According to r2SCAN, an O atom (bonded to 2 In and 1 Zn; 3.02 Å from the defect) at an O vacancy holding one H (charge -1; as H on metal; the missing O was bonded to 1 In, 1 Ga and 2 Zn; nearest metals Ga at 1.9 Å, Zn at 2.0 Å, In at 2.2 Å, Zn at 2.7 Å and Ga at 3.5 Å) in reduced-density amorphous InGaZnO₄ (ρ = 5.53 g cm⁻³) (remark: such values missed their lab check; a learned potential made the glass; it may ionize in a larger cell; metals trap two of the electrons, and in HSE06 such forms are almost never as stable as charge +1) has a nuclear quadrupole coupling constant C_Q of ¹⁷O of 4.41 MHz and an EFG asymmetry parameter η of 0.63.